Computed values

the gas-phase dissociative ionization e⁻ + Hf(vinyl)(NMe2)3 → Hf(NMe2)3⁺ + C2H3 + 2 e⁻ by r2SCAN-D4//ωB97X-D3(BJ) (remark: not checked against measurements) -> thermochemical threshold Eth(0 K) 8.88 eV
Cl-atom loss on electron ionization of gaseous SnCl3(NSi2H6) (products: SnCl2(NSi2H6)⁺ + Cl + 2 e⁻) by CCSD(T)//ωB97X-D3(BJ) (remark: not checked against measurements) -> thermochemical threshold Eth(0 K) 11.52 eV